DFT results

Q: What does LDA (VWN) give for Ru$_6$CoSi$_7$ [P4/mmm, No. 123]?
A: The D(E) averaged from about 0.4 eV below to about 0.4 eV above E$_F$ is 0.253 states/eV per atom.

Q: What does PBEsol give for VTa2TiN4 [P3m1]?
A: The ΔH$_f$ is -1.30 eV atom⁻¹.

Task: estimate the r2SCAN result for α-titanium [P6$_3$/mmc, No. 194].
Answer: D(E) averaged from about 0.2 eV below to about 0.2 eV above E$_F$ 0.938 states/eV per atom and average electron speed at the Fermi level 2.971 10⁵ m/s

Q: What does PBEsol give for In$_3$GaAsSb$_3$ [Pm, No. 6]?
A: The ΔH$_f$ is -0.10 eV atom⁻¹.

Task: estimate the r2SCAN result for NiCo$_2$HfO$_6$ [R3, No. 146] (+2.4% biaxial strain parallel to (0001)).
Answer: highest spin magnetic moment among all atomic sites 2.809 Bohr magnetons, E$_{strained}$ − E$_{unstrained}$ 12.36 meV atom⁻¹ and average in-plane stress (tensile positive) 8.118 GPa

Q: What does MN12-SX give for Pb$_4$SSe$_2$Te [Cccm, No. 66]?
A: The computed VBM–CBM gap is 0.94 eV.

Task: estimate the HSE06 result for AlGaP$_2$Te$_4$Se$_4$ [P1, No. 1] (+1% strain applied along the [100] axis) (remark: doubtful).
Answer: harmonic average of the effective mass of holes over crystal directions 0.545 m_e

Experimentally, MnAl (τ, P4/mmm) has an ordered moment of 1.94 μB (for Mn).
Q: What does HSE06 give for manganese aluminum [Pm-3m, No. 221]?
A: The D(E) averaged from about 0.2 eV below to about 0.2 eV above E$_F$ is 0.259 states/eV per atom, the spin polarization P close to the Fermi level is -49.81 % and the highest spin magnetic moment among all atomic sites is 3.834 Bohr magnetons.

Task: estimate the rev-vdW-DF2 result for NbMoSe$_5$ [P2$_1$/m, No. 11].
Answer: ΔH$_f$ -0.63 eV atom⁻¹

Q: What does DSH give for CsLiZrF$_6$ [P312, No. 149] (+1.5% biaxial strain parallel to (0001))?
A: The computed E$_g$ (direct) is 13.10 eV.

Task: estimate the HSE06 result for rhombohedral Bi [R-3m] (+1.5% uniaxial strain along [11-20]) (remark: doubtful: the k-mesh, or the interpolation on it, may be too coarse).
Answer: D(E) averaged from about 0.2 eV below to about 0.2 eV above E$_F$ 0.046 states/eV per atom

Q: What does HSEsol give for Ti$_6$C$_3$S$_2$ [C2/m, No. 12] (-1% biaxial strain parallel to (100))?
A: The cell volume per atom is 12.5 Å^3/atom.